{"compound": "aqueous Si-N acid hydrolysis of SiF3-N(SiH3)2 (SiN cluster model) with H3O⁺", "system": "plus 6 explicit H2O, etchant conc. 1 M, proceeding associatively", "method": "ωB97M-V/C-PCM//B3LYP-D4", "remark": "this method missed its lab check; probably too high, as the hydronium must stay beside the bond", "ΔGRC relative to isolated reactants (T = 25 °C) [kJ/mol]": 39.1, "ΔG‡(TS1) vs. separated reactants (Si–O formation, 25 °C) [kJ/mol]": 48.9, "Gibbs energy change from the separated reactants to the first intermediate (adduct) at 25 °C [kJ/mol]": 40.9, "second-intermediate free energy referenced to the free reactants (adduct, 25 °C) [kJ/mol]": 52.4, "ΔG‡ for H transfer via TS3 measured from the separated reactants at 25 °C [kJ/mol]": 48.6, "G_rel of the 3rd intermediate (adduct, T = 25 °C, zero at isolated reactants) [kJ/mol]": 21.3}
{"compound": "wurtzite AlN", "space_group": "P63mc", "system": "Ca on Al's site next to Mg on Al's site, charge 0, spin 1, about Cs symmetry, nucleus: Mg with 4 N at 2.00 to 2.06 Å, part of the defect, 3.3 Å from the atom with the most spin", "method": "r2SCAN on HSE06 geometries", "remark": "the ground state is unsure", "²⁵Mg quadrupolar coupling constant CQ [MHz]": 8.16, "Voronoi spin population of the atom [electrons]": -0.002}